Simulation summary

Q: What does HSE06 give for Rb2AgAuC4 (space group P-4m2) (superlattice with 2/2 periodicity)?
A: The density ρ is 3.855 g cm⁻³, the average nearest-neighbor distance is 1.963 Å, the a-axis lattice constant is 5.222 Å, the c-axis length is 16.55 Å, the average bond length from Au to its 2 closest atoms is 1.992 Å and the average bond length from Ag to its 2 closest atoms is 1.994 Å.

Task: estimate the r2SCAN result for ordered Sc0.5In0.5N (space group P-4m2) (superlattice with 1/1 periodicity).
Answer: density ρ 5.172 g cm⁻³, average nearest-neighbor distance 2.123 Å, a-axis lattice constant 3.515 Å, c-axis length 4.881 Å, average bond length from In to its 4 closest atoms 2.174 Å and average bond length from Sc to its 4 closest atoms 2.106 Å

Q: What does r2SCAN give for Hf2Ta2InGa (space group P2/m) (superlattice with 1/1 periodicity)?
A: The density ρ is 12.97 g cm⁻³, the average nearest-neighbor distance is 2.892 Å, the a-axis lattice constant is 7.641 Å, the lattice constant b is 3.187 Å, the c-axis length is 10.23 Å and the lattice parameter β (conventional cell) is 111.8 deg.

Task: estimate the HSE06 result for ordered AlSe0.5S0.5 (space group Cmmm) (superlattice with 1/1 periodicity).
Answer: density ρ 3.681 g cm⁻³, average nearest-neighbor distance 2.393 Å, a-axis lattice constant 5.297 Å, lattice constant b 10.61 Å, c-axis length 5.297 Å and average bond length from S to its 5 closest atoms 2.607 Å

Task: estimate the r2SCAN result for CuIrAl4 (space group P4/mmm) (1 + 1 superlattice).
Answer: density ρ 6.162 g cm⁻³, average nearest-neighbor distance 2.514 Å, a-axis lattice constant 4.120 Å, c-axis length 5.773 Å, average bond length from Ir to its 8 closest atoms 2.518 Å and average bond length from Cu to its 8 closest atoms 2.513 Å

Task: estimate the r2SCAN result for CePt4 (space group I4/mmm).
Answer: density ρ 16.58 g cm⁻³, average nearest-neighbor distance 2.664 Å, a-axis lattice constant 6.455 Å, c-axis length 4.426 Å and average bond length from Ce to its 8 closest atoms 2.936 Å

Q: What does r2SCAN give for CdHgSeS (space group R-3m) (superlattice with 4/4 periodicity)?
A: The density ρ is 7.991 g cm⁻³, the average nearest-neighbor distance is 2.785 Å, the a-axis lattice constant is 3.959 Å, the c-axis length is 77.91 Å, the average bond length from Se to its 6 closest atoms is 2.844 Å and the average bond length from S to its 6 closest atoms is 2.764 Å.

Task: estimate the r2SCAN result for Hf8VMo (space group P2/m) (superlattice with 1/1 periodicity).
Answer: density ρ 12.54 g cm⁻³, average nearest-neighbor distance 2.783 Å, a-axis lattice constant 3.130 Å, lattice constant b 4.841 Å, c-axis length 13.76 Å and lattice parameter β (conventional cell) 90.02 deg